Calculated properties

[r²SCAN] O vacancy in a stack of monoclinic HfO2(010) sandwiched between W(110) electrodes, 1.7 Å from the electrode's outer plane at interface 1, at a site bonded to 1 Hf + 2 W, 9.4×10¹³ per cm² (remark: one site in one model; not checked against measurements): formation energy with EF at the electrode Fermi level, relative to O2 molecules = 4.59 eV, E_scav(O), this site → interstitial in the electrode interior (negative = exothermic) = 4.88 eV, E(O moved to nearer interface) − E(O at this site) = -0.48 eV
[HSE06 on r2SCAN geometries] amorphous In-Ga-Zn oxide (In:Ga:Zn = 2:1:1), H atom (neighbours Ga at 1.60 Å (which has 3 O), In at 2.21 Å (4 O); nearest O at 2.82 and 2.87 Å) at an O vacancy holding one H (charge +1; as H on metal; the missing O was bonded to 1 In, 1 Ga and 1 Zn; nearest metals Ga at 1.8 Å, In at 2.3 Å, Zn at 2.6 Å, Ga at 3.3 Å and Zn at 3.5 Å) (remark: such values missed their lab check, which had only other elements; a learned potential made the glass): quadrupolar coupling C_Q(²H) = 0.069 MHz, asymmetry parameter η of the electric field gradient tensor = 0.22
[r²SCAN] orthorhombic La3Pd4Ge4 (Immm, No. 71), r2SCAN structure, axes a < b < c: ballistic conductance per unit area across the (001) plane = 0.257 ×10¹⁵ S/m², ballistic conductance per unit area across the (100) plane = 0.516 ×10¹⁵ S/m², ballistic conductance per unit area across the (010) plane = 0.424 ×10¹⁵ S/m², ballistic conductance per unit area across the (110) plane = 0.474 ×10¹⁵ S/m², ballistic conductance per unit area across the (101) plane = 0.515 ×10¹⁵ S/m², ballistic conductance per unit area across the (011) plane = 0.422 ×10¹⁵ S/m²
[ωB97X-D3(BJ)] gaseous Ru(CO)2(PMe3)⁺, doublet, cation of: dicarbonyl(trimethylphosphine)ruthenium: E_ZPE = 3.604 eV
[r²SCAN] monoclinic InGaZnO4 (P2/m, No. 10), N(O) center, with its cations ordered, on the O site with 2 Ga + 2 Zn neighbours at a mean 1.99 Å, net spin 1 μB at charge +2 and 2 μB at charge +1, in a metastable form at charge +1 (remark: one charge is never the lowest (negative U); a lower electronic state was found; one charge would lose its carrier to a band; such energies were too low in their lab check): vertical photoionization energy for electron emission from charge state +1 = 0.52 eV, classical (Franck-Condon) emission energy for radiative hole capture at charge +1 = 1.27 eV
[r²SCAN] interstitial O in an amorphous Al2O3 stack with W(110) electrodes on both sides and 6.2 extra O per nm², 1.3 Å from the electrode's outer plane at interface 2, 8.8×10¹³ per cm² (remark: one site in one model; only its sign was checked against measurements): electron barrier shift (positive for an increase in effective work function) = 0.08 eV
[scalar-relativistic r2SCAN] single gas-phase pair of neutral Pd and Bi atoms, lowest electronic state found, positive if the Bi end is positive: dipole moment with the atoms 0.4 Å apart = 1.31 D, dipole moment with the atoms 0.45 Å apart = -0.36 D, dipole moment with the atoms 0.5 Å apart = -0.63 D, dipole moment with the atoms 0.6 Å apart = 2.87 D, dipole moment with the atoms 0.7 Å apart = 2.29 D, dipole moment with the atoms 0.8 Å apart = 1.95 D
[r2SCAN+rVV10] V_O defect in the interface region of a-SiO2 on a-InGaZnO4, interface model 2, 0.5 Å into the amorphous InGaZnO4 from interface 2, total charge 0, reaction: among the atoms of the O vacancy + H2, a step that breaks In-Si, Zn-O and H-H and forms In-O, In-O, In-O, In-H, Zn-O, Zn-O and Si-H (remark: one path at one site in one model; not checked against measurements): ΔE = E_final − E_initial = -0.98 eV